LDA predicts that the (110) surface of SrSnP [P4/nmm] (9.2 Å film) has a density of states within about 0.2 eV of the Fermi energy of 0.259 states/eV per atom.

PET-OMAD-S (machine-learned potential) gives rhombohedral Sn3ZrO8 [R-3, no. 148] a polycrystalline shear modulus in the Voigt-Reuss-Hill approximation of 94.43 GPa, a Hill-averaged Young's modulus of 246.8 GPa, a ν_VRH of 0.307, a polycrystalline P-wave velocity of 6.924 km/s, an aggregate shear-wave velocity V_S of 3.655 km/s and a θ_D^el of 542.7 K.

PBEsol gives a (100) slab of orthorhombic Ni4As3Bi [Imm2, no. 44] (thickness t = 3.7 Å) a workfunction of 4.47 eV.

PET-OMat-S (machine-learned potential) predicts that monoclinic TiHfGeSi3 [C2, no. 5] has a polycrystalline shear modulus in the Voigt-Reuss-Hill approximation of 88.54 GPa, a Hill-averaged Young's modulus of 215.9 GPa, a ν_VRH of 0.219, a polycrystalline P-wave velocity of 6.045 km/s, an aggregate shear-wave velocity V_S of 3.625 km/s and a θ_D^el of 476.4 K.

SevenNet-l3i5 (machine-learned potential) gives a neutral Se-on-Te antisite in GeSb2Se2Te2 [R-3m] (28-atom cell, from the pure elements) a formation energy of -0.12 eV.

PBE+rVV10L predicts that tetragonal NiCuSrAs2 [I-4m2, no. 119] has a density of states within about 0.4 eV of the Fermi energy of 0.400 states/eV per atom.

r2SCAN predicts that trigonal NbTaCN [P3m1, no. 156] has a density of states within about 0.4 eV of the Fermi energy of 0.497 states/eV per atom.

PBE predicts that a (0001) slab of 4H-Au (thickness t = 16.7 Å) has a surface energy σ of 0.70 J/m². Experimentally, Au (Fm-3m) has a mean surface energy of 1.41 J/m² (near melting point).

r2SCAN gives a (10-10) slab of hexagonal NbMnC2 [P6_3/mmc, no. 194] (thickness t = 4.9 Å) (remark: doubtful) a workfunction of 4.59 eV.

MACE-MPA-0 (machine-learned potential) predicts that Ir_Ni^{×} (site 3 of 3) in monoclinic Ni3IrTi4Si4 [Pm, no. 6] (24 atoms per supercell, pure elements as reference) has a formation energy of -0.51 eV.

r2SCAN gives a neutral Ta interstitial in TaWMoP3 [P3m1] (24-atom cell) a maximum host-atom displacement of 2.554 Å.

PBEsol predicts that tetragonal SnZnHgSe4 [I-4, no. 82] has an atomic volume of 26.8 Å³/atom.

HSE06@PBE predicts that a (100) slab of orthorhombic LiNO2 [Imm2, no. 44] (thickness t = 9.9 Å) has a conduction band minimum below the vacuum level of 3.11 eV.

PBE gives a (110) slab of GaP (thickness t = 3.9 Å) an ionization potential of 5.56 eV. As measured, it has an ionisation energy of 5.98 eV (single crystal, (110) face, 1x1 surface).

HSE06 predicts that a neutral Li-on-Ti antisite in Li5TiP3 [P-1] (36-atom cell) has a calculated largest energy gap near the Fermi level of 1.260 eV and a calculated energy separation between the highest filled and lowest empty states of 0.000 eV.

PBE+D3 predicts that a (11-20) slab of trigonal Ge3Si2C [P3m1, no. 156] (thickness t = 7.4 Å) has a conduction band minimum below the vacuum level of 4.60 eV.

PBEsol gives a (100) slab of tetragonal MnCoKAs2 [I-4m2, no. 119] (thickness t = 3.8 Å) a workfunction of 4.28 eV.

r2SCAN gives Sn4TeS3 [Pm-3m] a bulk modulus B of 56 GPa.

PBE gives V_S^{×} in tetragonal Co3S4 [I4_1/amd, no. 141] (28-atom supercell, Co-rich conditions) a formation energy of 1.68 eV.

PBEsol predicts that FeCo2Ni [P4/mmm] has a density of states within about 0.4 eV of the Fermi energy of 0.982 states/eV per atom, a spin polarization near the Fermi level of -42.24 % and a largest on-site spin moment of 2.585 Bohr magnetons.

PBE predicts that a (001) slab of open-framework Si (Si24) [Cmcm, no. 63] (6.3 Å layer with hydrogen surface passivation) has a conduction band minimum below the vacuum level of 3.79 eV.

MS2 predicts that Si_C in a sheet of C (1 out of 32) (remark: doubtful) has an ionization potential of 4.19 eV.

HSE06 gives a sheet of chloromagnesite (MgCl2) (number of layers: 3) a calculated bandgap energy of 7.27 eV. Experimentally, bulk MgCl2 (R-3m) has a band gap of 9.2 eV.

vdW-DF-cx predicts that a sheet of monoclinic In2TeSe [Cm, no. 8] (1 monolayer) (remark: doubtful) has a conduction band minimum below the vacuum level of 4.03 eV.

PBE predicts that a sheet of TiSnSSe3 has a workfunction of 5.79 eV.

PET-MAD-S 1.6 (machine-learned potential) gives a (11-20) slab of trigonal NiCoRuGe6 [P3m1, no. 156] (thickness t = 8.1 Å) a surface energy σ of 1.00 J/m².

LDA gives tetragonal Au2Ti [I4/mmm, no. 139] a density of states within about 0.2 eV of the Fermi energy of 0.710 states/eV per atom, a Fermi velocity averaged over the Fermi surface of 1.616 10⁵ m/s and a largest on-site spin moment of 0.000 Bohr magnetons.

PBE gives a (11-20) slab of hexagonal Al2CO [P-6m2, no. 187] (thickness t = 6.9 Å) an avg. NN distance r_NN of 1.935 Å, a film thickness t from the outermost nuclear positions of 5.575 Å and a minimum atomic pair distance r_min of 1.890 Å.

SCAN predicts that a neutral N vacancy (next to 3 Ge) in Ge3Si3N8 [R3] (28-atom cell) has a calculated largest energy gap near the Fermi level of 1.631 eV and a calculated energy separation between the highest filled and lowest empty states of 0.000 eV.

r2SCAN predicts that a (001) slab of lautite (CuAsS) (thickness t = 8.2 Å) has a density of states within about 0.2 eV of the Fermi energy of 0.542 states/eV per atom.

r2SCAN predicts that the (100) surface of ScAlO3 [C2/m] (10.6 Å film) (remark: doubtful: it includes the strain energy of another functional's geometry) has a surface energy σ of 1.93 J/m².

PBE+D3(BJ) gives As substituting for Se (site 2 of 2) in Al4TeSe2S [P3m1] (1 in 8) a lattice parameter along the a axis of 3.798 Å, a c of 15.87 Å, a doped-site bond distance d_avg, averaged over the 3 nearest neighbours of 2.415 Å and a relative variation of the volume per atom of -1.212 %.